Computed values

Crystal	Symmetry	Case	Theory	Remark	Result	measured
M-carbon (C)	C2/m	-	WC	-	computed band gap 3.4 eV	C (phase not stated): band gap = 5.47 eV (300 K)
Cu3Au-type Pt3Ge	-	-	HSE06	-	computed band gap 0.0 eV	-
PbBi2Ta2O9	I4/mmm	-	PBEsol	without LO-TO splitting	top optical phonon 769 cm⁻¹	-
AgLi2AcBi2	P-3m1	-	TASK	doubtful	mean electron mass 0.31 electron masses	-
Pb3Cl2Br4	P-3m1	-	rev-vdW-DF2	doubtful: it relaxed to a cell whose proportions differ from the given one's by over 8%	onset of strong absorption (10 per μm) 3.498 eV; reflectance at 589 nm 18.50 %; refractive index at 589 nm 2.510; extinction coefficient at 589 nm 0.000; refractive index at 193 nm 0.762; extinction coefficient at 193 nm 1.961	-
VO	P63mc	-	WC	doubtful: it includes the strain energy of another functional's geometry	energy relative to the R-3m structure -12.61 meV/atom	-
CrOBrCl3	P1	lattice parameters set to MoOBrCl3 values	r²SCAN+rVV10	-	density of states within about 0.4 eV of the Fermi level 0.521 states/eV per atom; spin polarisation near the Fermi level 51.64 %; largest spin moment on one atom 0.987 μB	-
WMn2InB4	Pmmm	-	LDA	-	net moment 0.2 μB per atom	-
Ge	C2/m	-	HSE06	-	computed band gap 0.7 eV	-
Sc2FeGa4Sn2	I4/mmm	(001) in-plane biaxial strain of +0.75%	r²SCAN+SOC	doubtful	density of states within about 0.2 eV of the Fermi level 0.249 states/eV per atom	-
LiSnH	P21/m	-	PBEsol	-	energy of formation -0.2 eV per atom	-
Fe6Pt5Ni	Immm	-	r2SCAN	-	volume 14 Å³ per atom	-
CaMgGe	P-62m	-	HSE06	-	computed smallest direct gap 0.316 eV; median energy of the optical transitions 2.628 eV	-
MgBeZn2Se4	Fmm2	-	HSE06	-	lattice constant a 8.013 Å; lattice constant b 8.014 Å; lattice constant c 11.03 Å; density 4.501 g/cm³; mean distance to the nearest neighbour 2.342 Å	-
SrPdSn2	Cmcm	-	HSE06	-	elastic Debye temperature 219.3 K	-
HfZrIr2Co2In2	P-4m2	-	PBEsol	-	density of states within about 0.2 eV of the Fermi level 0.370 states/eV per atom; spin polarisation near the Fermi level 68.52 %; shear modulus (Hill average) 71.48 GPa; Young's modulus (Hill average) 190.5 GPa; elastic constant C11 303.9 GPa; elastic constant C12 106.0 GPa	-
TiMo4In	F-43m	lattice parameters set to TiFe4In values	r2SCAN	-	mean distance to the nearest neighbour 2.585 Å; mean distance from the Mo site to its 6 nearest neighbours 2.445 Å	-
Ge6Se5Te	C2/m	-1.5% uniaxial strain along [100]	r2SCAN	-	energy relative to the unstrained cell 1.243 meV/atom; uniaxial stress, positive in tension -1.030 GPa	-
FePdS2	P-6m2	on the lattice of VPdS2	PBEsol+SOC	-	net moment 0.5 μB per atom	-
kesterite Cu2CdGeSe4	-	-	PBEsol	-	energy of formation -0.3 eV per atom	-
Ga3N2As	R3	-	r2SCAN	-	lattice constant a 6.000 Å; lattice constant c 17.03 Å; density 5.856 g/cm³; mean distance to the nearest neighbour 2.049 Å; shortest distance from Ga to its first shell of neighbours 1.937 Å; longest distance from Ga to its first shell of neighbours 2.364 Å	-
C10H6Tl2F4N4	C2/m	-	PBEsol+D3	doubtful: it includes the strain energy of another functional's geometry	energy of formation -0.1 eV per atom	-
Sc5AsTe4	Immm	-	r²SCAN+D3(BJ)	-	density of states within about 0.2 eV of the Fermi level 0.677 states/eV per atom	-
Pd6CoAl2	Fmmm	-	r²SCAN+rVV10	not the ground state	energy of formation -0.5 eV per atom	-